First-principles data

formula & symmetry & case & method & remark & volume change [%] \\
\hline
BiMgReSb & I4/mmm & at p = 3 GPa & GGA-PBEsol & - & -3.767 \\
Al2AsSb & P4/mmm & at p = 1 GPa & r²SCAN & - & -1.289 \\
GeO8Si3 & P-4m2 & at p = 6 GPa & GGA-PBE & - & -3.992 \\
FeMnO6Ti2 & R3 & at p = 1.5 GPa & GGA-PBEsol & - & -0.851 \\
AlGaIn2O6 & R3 & at p = 12 GPa & GGA-PBEsol & - & -5.957 \\
AsCl2GeK & P-6m2 & at p = 1.5 GPa & GGA-PBE & - & -5.352 \\
Co2Fe & P-6m2 & at p = 4 GPa & GGA-PBEsol & doubtful: the cells may be in different spin or electronic states, so their differences needn't come from the stated change & -4.025 \\
O10SbTa3 & P4mm & at p = 6 GPa & GGA-PBEsol & - & -4.201 \\
CrNbS4 & P-6m2 & at 2 GPa & rVV10 & doubtful & -3.764 \\
MoNbCN & R3m & at 9 GPa & GGA-PBE & - & -2.987 \\
PbSSnTe & R3m & at p = 1 GPa & GGA-PBE & - & -2.637 \\
C2Ti3 MXene & P63/mmc & at p = 4 GPa & GGA-PBEsol & - & -2.481 \\